Calculated properties

Q: What does HSEsol give for PbB₄O₇ (Pmn2₁)?
A: The formation energy from the elements is -2.42 eV atom⁻¹.
As measured, it has a formation enthalpy of -2858 kJ/mol (298 K).